Calculated properties

4H-SiC, C_Si–Sc_Si pair, 4H polytype, charge -1, C1 symmetry, local vibrational mode: the 4th highest of 5, mostly of atoms other than the defect's C, in a phonon gap / DFT-r2SCAN (remark: its lab check passed, but had no case like this) / harmonic frequency shift on substituting ¹³C for ¹²C at a neighbouring site 1.60 Å from the defect C atom: -12.1 1/cm
HfO2 (Pca21), N on O's site next to Y on Hf's site, charge +1, at a 3-fold site of O, C1 symmetry, local vibrational mode: the only one, mainly a stretch of O-N / DFT-r2SCAN (remark: its lab check passed, but had no case like this) / isotopic shift in harmonic frequency on replacing the defect's ¹⁴N with ¹⁵N: -19.6 1/cm / ¹⁶O → ¹⁸O isotope shift of the harmonic frequency for an O atom 1.38 Å from the defect N atom: -25.0 1/cm
C (#227), S_C–H_i pair, charge 0, Cs symmetry, local vibrational mode: the 2nd highest of 3, a bend or wag of H across its bond to S / DFT-r2SCAN / H→D isotope shift of the defect's harmonic vibrational frequency: -543.5 1/cm / harmonic H/D frequency ratio with the defect's H replaced by D: 1.368